Simulation summary

formula, space group, case, functional, remark, result
monoclinic Fe3Al8 intermetallic, #15, (20-1) face, r2SCAN, -, workfunction 4.31 eV
tetragonal Ag3CuIn4Te8 (silver copper indium telluride), #81, -, r2SCAN+rVV10, -, cell volume per atom 32.5 Å³ per atom
trigonal Sc2In4O9 (scandium indium oxide), #165, -, "r2SCAN, of the electrons alone, at long wavelengths", -, birefringence magnitude 0.062; optical refractive index 2.081
monoclinic ZnWO4, -, -, r2SCAN+U, -, net magnetic moment μ 0.00 μB per atom
La2Cu2O5, Pbam, -, r2SCAN+U, -, D_calc 7.17 g/cm3; formation energy ΔEcp relative to the most competing phases 18 meV atom⁻¹
orthorhombic Gd2ZrO5 (gadolinium zirconium oxide), #63, temperature: 300, "Boltzmann equation in PET-OMat, on a structure that the potential relaxed and DFT didn't", without scattering by spins, lattice thermal conductivity along the b axis at room temperature from the Boltzmann transport equation with a machine-learning potential 5.23 W/(m·K); c-axis lattice thermal conductivity at room temperature from the Boltzmann transport equation with a machine-learned potential 8.17 W/(m·K)
orthorhombic Ga2Ge2Se5, #33, -, r2SCAN, -, net magnetic moment μ 0.00 μB per atom
hexagonal BaGa(BO3)F2, #176, (10-12) face, r2SCAN, -, surface energy γ 0.79 J/m^2